First-principles data

At the ωB97M-V//r2SCAN+rVV10 level, the ligand transfer F* + B(CH3)3 → CH3* + BF(CH3)2, which hands CH3 to a top Al atom (originally bonded to 2 O and 2 F) on amorphous Al2O3 with 7.2 F/nm² (1.11 nm² slab cell) (remark: not checked against measurements; one patch of a glass that a learned potential made; the surface is metastable, as it has a lower form) shows an adsorption energy E_ads prior to reaction, with negative values for exothermic adsorption of -0.50 eV, an energy of reaction between the separated reactants and the separated products of 0.21 eV, a reaction energy to the adsorbed products, referenced to the separated reactants, excluding desorption of -0.03 eV and a desorption energy of the product molecule of 0.24 eV.